Computed values

## Rh4Sn3Sb (Pm), neutral B interstitial, 32-atom cell, from the pure elements
HSE06 results
remark: doubtful: it includes the strain energy of another functional's geometry
defect formation energy: 0.52 eV

## La2Rh3ZnP4 (P-4m2), neutral Rh vacancy (5-fold site), 30-atom cell, from the pure elements
optB88-vdW results
remark: doubtful: it includes the strain energy of another functional's geometry
defect formation energy: 1.86 eV

## ordered Sc3Ga0.25Al0.75 (P4/mmm), neutral Sc-site vacancy (site 5 of 5), 32-atom cell, from the pure elements
r2SCAN results
defect formation energy: 1.54 eV

## NaBaGaF6 (P312), neutral F self-interstitial, 27-atom cell, from the pure elements
SevenNet-0 (machine-learned potential) results
defect formation energy: -0.24 eV

## Sc2InAlN4 (P4/mmm), neutral In-site vacancy, 32-atom cell, from the pure elements
HSE06 results
remark: doubtful: it includes the strain energy of another functional's geometry
defect formation energy: 5.37 eV

## ordered Hg0.5Zn0.5Se (P-4m2), neutral O interstitial, 32-atom cell, from the pure elements
LDA results
remark: doubtful: it includes the strain energy of another functional's geometry
defect formation energy: -0.10 eV

## HfTiNi2Cu2Ga2 (P-4m2), neutral Cu-site vacancy, 32-atom cell, from the pure elements
PBEsol results
defect formation energy: 0.18 eV

## hexagonal close-packed Mg, neutral H interstitial, 36-atom cell, from the pure elements
PET-OMat-S (machine-learned potential) results
defect formation energy: 0.19 eV

## TaWMo2Se8 (Cm), neutral Mo self-interstitial, 24-atom cell, from the pure elements
r2SCAN results
remark: doubtful: it includes the strain energy of another functional's geometry
defect formation energy: 1.64 eV

## GeSi3C3Sn (C2), neutral C-site vacancy (site 4 of 4), 32-atom cell, from the pure elements
PBEsol+D3(BJ) results
remark: doubtful: it includes the strain energy of another functional's geometry
defect formation energy: 2.23 eV

## In3BN4 (P-43m), neutral B vacancy, 64-atom cell, from the pure elements
PBEsol results
defect formation energy: 6.25 eV

## Y2Pt3AuAl4 (P-4m2), neutral Au self-interstitial, 30-atom cell, from the pure elements
r2SCAN results
remark: doubtful: a label or description may not fit the structure that was computed
defect formation energy: 1.44 eV

## Cs2RhF4Cl2 (I4/mmm), neutral Cs-site vacancy, 36-atom cell, from the pure elements
r²SCAN+D3(BJ) results
defect formation energy: 5.80 eV

## MgMnPd14 (P4/mmm), neutral Pd-site vacancy (site 4 of 5), 32-atom cell, from the pure elements
r²SCAN+rVV10 results
defect formation energy: 1.52 eV

## ZrCuGa (Imm2), neutral Cu-site vacancy, 24-atom cell, from the pure elements
SOGGA results
remark: doubtful: it includes the strain energy of another functional's geometry
defect formation energy: 1.79 eV

## Mg2Y3 (P4/mmm), neutral Y-on-Mg antisite (site 1 of 2), 40-atom cell, Y-rich
HSE06 results
remark: doubtful: it includes the strain energy of another functional's geometry
defect formation energy: 0.72 eV